With r²SCAN, we obtain for LuGa2 (No. 74) a colour CIELAB (L*) of 78, a colour CIELAB (a*) of -2, a colour CIELAB (b*) of -4 and a colour CIELAB (C*) of 5.